[r2SCAN] intermetallic Ga7Sn (I4/mmm): N(EF) with SOC = 0.38 per eV per atom
[r2SCAN] HfZrCo2Ir2Zn2 (P-4m2): N(EF) with SOC = 0.33 per eV per atom, E_coh with spin-orbit coupling = 5.08 eV/atom
[r2SCAN] intermetallic Ti5Ir4In (P4/mmm): N(EF) with SOC = 0.60 per eV per atom
[r2SCAN] TaNb4Si3 (I4/mcm): N(EF) with SOC = 0.43 per eV per atom, E_coh with spin-orbit coupling = 6.54 eV/atom
[r2SCAN] lithium ytterbium sulfide LiYbS2 (R-3m): N(EF) with SOC = 0.50 per eV per atom
[r2SCAN+rVV10] Mg6PdBi3 (P21/m): N(EF) with SOC = 0.18 per eV per atom
[r2SCAN+rVV10] potassium lithium europium iodide K2LiEuI6 (Fm-3m): N(EF) with SOC = 0.67 per eV per atom
[r2SCAN] Mg2Pd2Au (C2/m): N(EF) with SOC = 0.32 per eV per atom